Q: What does r2SCAN+U give for Li3FeO4 (I-43m)?
A: The shear modulus G is 76 GPa and the Young's modulus is 180 GPa.